## conversion of one Mo(CH₂CHCHCH₂)₃(g) with 12 NH₃(g) to Mo(s), releasing 12 HCN(g) and 21 H₂(g)
CCSD(T) with measured sublimation enthalpies results
change in enthalpy on reaction, ΔH, at 298 K: 18.37 eV

## surface reaction Al(N(CH₃)₂)3I(ads) → Al(N(CH₃)₂)2I(ads) + N(CH₃)₂(ads) on Al₃Sc(111) with mixed Al/Sc termination
optB88-vdW//rev-vdW-DF2 results
remark: the same calculation in rev-vdW-DF2 missed its lab check
intrinsic activation energy of the surface step, from the adsorbed reactant: 0.72 eV